According to DFT-PBEsol, a 3-atom Mg cluster on bare TiN(111), ending in Ti (lowest flat-lying form) (remark: the slab's magnetism may be an artefact) has a shortest Mg-Mg internuclear distance in the cluster of 3.24 Å, a nearest-neighbour distance to surface Ti of 2.89 Å, a Hirshfeld-partitioned net spin moment on the supported cluster of 0.0 μ_B and a cluster–support adhesion energy, E_adh (gas-phase cluster fixed in the adsorbed geometry as reference, positive for binding) of 5.84 eV. According to DFT-HSE06, orthorhombic AuCaGa [Pnma] (r2SCAN structure, axes b < a < c) has a Sharvin conductance per unit area through the (111) plane of 0.415 ×10¹⁵ S/m². At the rev-vdW-DF2 level, HI/Rh(111), clean surface (coverage 1.01 per nm², reacted: split into I (on Rh) and H (on Rh), 1 I-H bond opened) (remark: the same calculation in r2SCAN+rVV10 missed its lab check; other products may be lower) shows an energy change on reactive adsorption of the gas-phase molecule (negative if exothermic) of -2.78 eV. At the RPA@PBEsol//r²SCAN+rVV10 level, SiH4 adsorbed on α-cristobalite SiO2(101) with 4.9 single silanols per nm² (coverage 0.61 per nm², intact) (remark: not checked against measurements) shows an E_ad (negative values indicate attraction to the surface) of -0.15 eV.